Simulation summary

CaFCl in P6_3/mmc, no. 194, +1.5% [1-100] uniaxial strain by PBE => unit cell dimension a 3.959 Å, unit-cell parameter c 8.400 Å, ρ 2.791 g/cm^3, average nearest-neighbour interatomic distance 2.532 Å, shortest bond length from F to its first coordination sphere 2.267 Å, first-shell F bond distance (max.) 2.278 Å
ordered Ge0.75Sn0.25 in P-3m1, no. 164 by PBEsol => unit cell dimension a 4.161 Å, unit-cell parameter c 13.67 Å, ρ 5.452 g/cm^3, average nearest-neighbour interatomic distance 2.499 Å, shortest bond length from Sn to its first coordination sphere 2.592 Å, first-shell Sn bond distance (max.) 2.807 Å
Ge4S2SeTe in Pm by rev-vdW-DF2 => unit cell dimension a 4.450 Å, length of lattice vector b 3.866 Å, unit-cell parameter c 10.95 Å, ρ 4.947 g/cm^3, average nearest-neighbour interatomic distance 2.506 Å, conventional unit-cell parameter β 90.19 degrees
InSbTe3 in P-1 by PBE+D3(BJ) => unit cell dimension a 4.260 Å, length of lattice vector b 7.374 Å, unit-cell parameter c 10.09 Å, ρ 6.694 g/cm^3, average nearest-neighbour interatomic distance 2.981 Å
Bi3SbTe6 in R-3m by PBE+D3(BJ) => unit cell dimension a 8.716 Å, unit-cell parameter c 30.17 Å, ρ 7.600 g/cm^3, average nearest-neighbour interatomic distance 3.071 Å
Fe3Sn2 in R-3m, no. 166 by PBEsol => unit cell dimension a 5.248 Å, unit-cell parameter c 19.44 Å, ρ 8.702 g/cm^3, average nearest-neighbour interatomic distance 2.569 Å; vs measured: a = 5.344, c = 19.845 Å (rhombohedral)
Ba2CaTi3O9 in P4/mmm, no. 123, +1% equibiaxial strain in (001) by PBE => unit cell dimension a 4.021 Å, unit-cell parameter c 11.85 Å, ρ 5.218 g/cm^3, average nearest-neighbour interatomic distance 2.146 Å, shortest bond length from Ba to its first coordination sphere 2.844 Å, first-shell Ba bond distance (max.) 2.880 Å
In2Ga in Fmmm, no. 69, Fmmm-ordered by PBEsol => unit cell dimension a 4.669 Å, length of lattice vector b 4.685 Å, unit-cell parameter c 12.59 Å, ρ 7.220 g/cm^3, average nearest-neighbour interatomic distance 3.061 Å